## rutile HfO2 (space group P4_2/mnm, no. 136)
PBEsol results
net magnetic moment: 0.00 μB/atom

## PdNa2TeSe (space group Imm2, no. 44)
vdW-DF-cx results
net magnetic moment: 0.00 μB/atom

## W6BaBr3Cl11 (space group R3, no. 146)
r2SCAN results
net magnetic moment: 0.00 μB/atom

## Ti3GeO (space group Cmcm, no. 63)
r2SCAN results
net magnetic moment: 0.00 μB/atom

## Sn2AgRh2Zr2Li (space group R3m, no. 160)
r²SCAN+rVV10 results
net magnetic moment: 0.00 μB/atom

## AlCu8Ge (space group P2_1, no. 4)
r2SCAN results
net magnetic moment: 0.00 μB/atom

## ordered Sr0.5Ca0.5O2 (space group C2/m, no. 12)
r²SCAN+rVV10 results
net magnetic moment: 0.00 μB/atom

## ordered Mg0.5Hg0.25Cd0.25S (space group Pmn2_1, no. 31)
r2SCAN results
net magnetic moment: 0.00 μB/atom

## RuN2O2F4 (space group C2/m, no. 12)
optB86b-vdW results
net magnetic moment: 0.00 μB/atom

## BaHg5 (space group P6/mmm)
r2SCAN results
net magnetic moment: 0.00 μB/atom

## RuGe (space group Pm-3m, no. 221)
r2SCAN results
net magnetic moment: 0.00 μB/atom

## V4Cu3CaO12 (space group R-3, no. 148)
r²SCAN+U results
net magnetic moment: 0.05 μB/atom

## SnRu6Ti4LiSb3 (space group R3m, no. 160)
r²SCAN+rVV10 results
net magnetic moment: 0.00 μB/atom

## CrGaF6 (space group R32, no. 155)
r²SCAN+U results
net magnetic moment: 0.00 μB/atom

## Zn2GeO4 (space group R-3)
r2SCAN results
net magnetic moment: 0.00 μB/atom

## NiFe2Al2Te3 (space group P-3m1)
r2SCAN results
net magnetic moment: 0.00 μB/atom

## MgAlSiP3 (space group C2221)
r2SCAN results
net magnetic moment: 0.00 μB/atom

## Ni15Sm6As10 (space group P6_3/m, no. 176)
r²SCAN+rVV10 results
remark: 4f moments left out
net magnetic moment: 0.00 μB/atom

## RhSc2LaTe6 (space group Cmc2_1, no. 36)
HSE06 results
net magnetic moment: 0.00 μB/atom

## LiBeP (space group P63mc)
r²SCAN+rVV10 results
net magnetic moment: 0.00 μB/atom

## Ga2InSe4 (space group Cc, no. 9)
r2SCAN results
net magnetic moment: 0.00 μB/atom

## Ti4Ni15O24 (space group P-3m1, no. 164)
r²SCAN+U results
net magnetic moment: 0.37 μB/atom

## Ta4C3S2 (space group P3m1, no. 156)
r2SCAN results
remark: the magnetic order is undecided
net magnetic moment: 0.03 μB/atom

## Mo5Ru (space group P-3m1)
r²SCAN+rVV10 results
net magnetic moment: 0.00 μB/atom